Calculated properties

At the r2SCAN+rVV10 level, tetragonal Ba2MgAl7 (space group P-4m2, no. 115) shows a net magnetization of 0.00 μB per atom.
According to DFT-r2SCAN, monoclinic barium bismuthate (space group C2/m, no. 12) has a bulk elastic modulus of 119 GPa. Experiment gives it a bulk modulus of 157 GPa (high-pressure X-ray diffraction).
According to DFT-r2SCAN, trigonal Zr6CN2 (space group P-31m, no. 162) has an average volume per atom of 16.7 Å^3/atom.
At the r2SCAN+rVV10 level, monoclinic Rb2(OH)Br (space group P21/m, no. 11) shows an average volume per atom of 25.5 Å^3/atom.
At the r2SCAN+rVV10 level, the (211) surface of cubic Er3Cu3Sb4 (space group I-43d, no. 220) (remark: may be polar) shows a surface energy per unit area of 1.31 J/m2.
According to a search for hops corrected in HSE06 (with a learned potential, which alone relaxed some or all structures), lanthanum zirconate pyrochlore (ion: Cu, by: interstitial, directions: 1) has a HSE06 diffusion barrier for interstitial copper along the most favourable path of 1.197 eV.
At the DFT-HSE06 level, trigonal CaZn2P2 (space group P-3m1, no. 164) shows a calculated lowest direct bandgap of 1.88 eV, a crystal density of 4.01 g/cm³ and an E_hull (compound itself excluded from the hull) of -108 meV per atom.
According to DFT-r2SCAN, cubic Cd31TiSe32 (space group Pm-3m, no. 221) has a formation energy per atom of -0.68 eV/atom.
At the r2SCAN+rVV10 level, the (10-1) surface of monoclinic HfSe2S (space group P21/m, no. 11) shows a surface energy per unit area of 0.31 J/m2.
According to DFT-PBEsol, orthorhombic CuCdVO4 (space group Cmcm, no. 63) has a formation energy per atom of -1.62 eV/atom.
According to DFT-r2SCAN, orthorhombic HfWN2 (space group Pnma, no. 62) has a bulk elastic modulus of 320 GPa.
At the r2SCAN+rVV10 level, the (001) surface of La16MgPd15Sb32 (space group I-42m) shows a surface energy per unit area of 0.72 J/m2.